Calculated properties

Within hybrid DFT (HSE06), a neutral O vacancy (2-fold site) in MgAuSe2O6 (space group P-1) (30-atom cell, from the pure elements) (remark: doubtful: it includes the strain energy of another functional's geometry) is found to have an E_f of 1.00 eV.
Within PET-OMat-S (machine-learned potential), a (001) slab of VAl2O5 (space group Cmcm) (14.3 Å slab) is found to have a specific surface energy of 1.02 J/m².
Within hybrid DFT (HSE06), the (10-10) surface of Sr2CaO3 (space group P-3m1) (9.2 Å film) is found to have a computed band-gap energy of 1.97 eV.
F substituting for O (site 3 of 3) in CuInO3 (space group R3m) (1 in 21) was studied in hybrid DFT (HSE06) (remark: doubtful: it includes the strain energy of another functional's geometry), where its energy of substitution equals -1.26 eV.
Within r2SCAN+D3(BJ)-ATM, a neutral missing Sr atom (v_Sr) in RuTiSr2O6 (space group Fm-3m) (40-site supercell, all Δμ = 0 relative to the elemental phases) (remark: doubtful: it includes the strain energy of another functional's geometry) is found to have an E_f of 6.62 eV.
Within HSE12s, a (010) slab of CdRb2FCl3 (space group Immm) (12.9 Å slab) (remark: doubtful: it includes the strain energy of another functional's geometry) is found to have a specific surface energy of 0.20 J/m².
Within HSEsol, a (110) slab of alpha-CV2 (3.5 Å slab) is found to have a computed band-gap energy of 0.00 eV. When bulk VC0.5 (alloy, orthorhombic, Pbcn) is measured, the band gap is 0 eV (a metal, no gap).
Ti substituting for Bi in Bi2Al4O9 (space group Pbam) (1 in 4) was studied in DFT (r2SCAN), where its total spin moment per cell equals 1 μB and its largest atomic spin magnetic moment equals 0.636 μB.
Within vdW-DF-C09, a (11-20) film of IrRhZn4Si2 (about 8 Å thick) is found to have a work function Φ of 4.56 eV.
Within r2SCAN+rVV10, a (010) slab of GaCuZr (space group Pnma) (8.3 Å slab) is found to have a specific surface energy of 2.18 J/m².
Li4PtO4 (space group I4/m) was studied in DFT (PBEsol) (remark: doubtful: a missing or small moment may come from starting with too little spin, or none), where its N(E) within ~0.4 eV of EF equals 0.659 states/eV per atom.
A (010) film of SrMg5In6 (about 7 Å thick ({110} on the underlying tetragonal axes), with Sn for the outermost In) was studied in DFT (PBEsol), where its average nearest-neighbor distance ⟨dNN⟩ equals 3.124 angstrom, its thickness t measured between outermost atomic centres equals 5.047 angstrom and its dNN between a substituted site and the rest of the film equals 3.039 angstrom.